Calculated properties

1. trivalent Si center back-bonded to two Si atoms and one O atom near the Si(001)/SiO2 interface, 1.2 Å into the Si from interface 1, total charge 0, reaction: Si-H → bare Si + H on a nearby anion: HISS + transition-state theory with a kT/h prefactor (remark: one path at one site in one model; the same calculation in HSE06 missed its lab check) log10 kf (kf in s⁻¹, ZPE-corrected) at 125 °C -29.2, log10 kf (kf in s⁻¹, ZPE-corrected) at 400 °C -11.8
2. regular N atom near the interface of nitrided SiO2 on the polar faces of 4H-SiC, 1.2 Å into the amorphous SiO2 from interface 1, the Si face, (0001), of 4H-SiC against nitrided SiO2, total charge +1, reaction: H in a bond of the channel → H on the interface's N: DFT-r2SCAN (remark: one path at one site in one model; not checked against measurements) forward activation energy 0.40 eV, reverse reaction barrier 2.17 eV, energy of the final state relative to the initial state -1.77 eV
3. wurtzite GaN (P63mc), F-As pair (F(N)–As(N)), defect charge +1, electron spin 1/2, point symmetry ~C1: DD-PBE0 on HSE06 geometries (remark: this charge is never the stable one) total spin population on the As atoms 0.03 electrons, total spin population on the F atoms 0.10 electrons, total spin population on the Ga atoms 0.54 electrons, total spin population on the N atoms 0.34 electrons
4. Ta (Im-3m), Ge randomly substituted for Ta, 6.0 defects per 100 lattice sites: DFT-PBEsol closest Ge···Ge contact 3.08 Å, smallest separation between any germanium atom and its nearest tantalum neighbour 2.70 Å, closest Ta···Ta contact 2.72 Å